tetragonal PTO, (001) plane strained biaxially by -1% | PET-OMat-S (machine-learned potential) (remark: doubtful: it relaxed to a cell whose proportions differ from the given one's by over 8%) | energy relative to the unstrained cell 1.463 meV/atom | mean in-plane stress, positive in tension -1.675 GPa
Ce3ZrO8 (C2/m, monoclinic), (100) plane strained biaxially by +1.5% | DFT-PBEsol | volume 12.7 Å³ per atom
ScSbGe2Te2 (P4mm, tetragonal), (001) plane strained biaxially by -0.5% | DFT-PBEsol | energy relative to the unstrained cell 0.471 meV/atom | mean in-plane stress, positive in tension -0.616 GPa
Cd2PbP2 (P-4m2, tetragonal) | DFT-PBE | formation energy 0.12 eV per atom
HfVTiO6 (P3m1, trigonal), pressure: 10 GPa | DFT-PBEsol | density of states within about 0.2 eV of the Fermi level 0.279 states/eV per atom | spin polarisation near the Fermi level 100 % | largest spin moment on one atom 0.903 μB
L10 titanium aluminide | PET-MAD-S 1.6 (machine-learned potential) | lowest optical phonon at the zone centre (negative if imaginary) 293.9 cm⁻¹
zinc-blende SiGe | GFN1-xTB (tight binding) | shear modulus (Hill average) 39.26 GPa | Young's modulus (Hill average) 100.6 GPa | elastic constant C11 114.6 GPa | elastic constant C12 57.28 GPa | elastic constant C44 48.46 GPa
Hf3TiO8 (P2/m, monoclinic), (100) plane strained biaxially by +1% | DFT-PBE | lattice constant a 4.751 Å | lattice constant b 3.218 Å | lattice constant c 9.720 Å | density 7.950 g/cm³ | mean distance to the nearest neighbour 2.053 Å | shortest distance from Ti to its first shell of neighbours 1.966 Å
NaInI4, sheet | DFT-r2SCAN | ionization potential 6.55 eV
ScGaAl2O6 (R3) | DFT-PBE (remark: doubtful: it includes the strain energy of another functional's geometry) | formation energy -2.76 eV per atom
zinc-blende cadmium telluride, (001) plane strained biaxially by -1.5% | r²SCAN+D3(BJ) | theoretical smallest direct gap 1.218 eV [measured: unstrained CdTe (F-43m): band gap 1.45 eV (298 K)]
Ba2ZrPbO6 (I4/m, tetragonal), under biaxial strain of +1.6% in the (001) plane, other dimensions fixed | DFT-r2SCAN | theoretical band gap 2.22 eV
La2FeSnS6 (Fm-3m, cubic) | LAK | net magnetic moment 0.40 μB per atom
Ge3N2O3 (Cmc2_1, orthorhombic) | SCAN (remark: doubtful: it includes the strain energy of another functional's geometry) | formation energy -0.91 eV per atom
Ba2TiSnO6 (P4/mmm, tetragonal), (110) plane strained biaxially by -1% | DFT-PBE | energy relative to the unstrained cell 3.016 meV/atom | mean in-plane stress, positive in tension -3.292 GPa
Ag (Fm-3m) | DFT (LDA) | lattice constant a 4.002 Å | density 11.18 g/cm³ | mean distance to the nearest neighbour 2.829 Å [measured: a = 4.086 Å (fcc, 298 K), density 10.49 g/cm³ (at STP)]
Zn3Te2S (Cmc2_1, orthorhombic) | DFT-r2SCAN | volume 25.3 Å³ per atom
ScGa2AlO6 (R3, rhombohedral), -2.4% axial strain in the [0001] direction | DFT-PBE | hole mass (harmonic mean over directions) 1.073 m_e
TaSbO5 (I4mm, tetragonal) | PET-MAD-S 1.6+D3(BJ) (machine-learned potential) | volume 18.2 Å³ per atom
ZrHfSiGe (Pm, monoclinic) | revPBE | density of states within about 0.2 eV of the Fermi level 0.215 states/eV per atom
HfSi5N8 (Pm, monoclinic) | AM05 | hole mass (harmonic mean over directions) 1.120 m_e
4H-silicon carbide (P6_3mc, hexagonal), (0001) plane strained biaxially by +1% | DFT (LDA) (remark: doubtful: the result may have an error that comes from the set-up or the analysis) | mean electron effective mass 0.34 electron masses [measured: unstrained SiC (4H, P63mc): electron mass 0.36 m_e (conductivity)]
Ag2NiSn (Pmmn) | DFT-PBE | density of states within about 0.2 eV of the Fermi level 0.482 states/eV per atom
TiZr5N6 (C2/m, monoclinic) | DFT-PBE | formation energy -1.73 eV per atom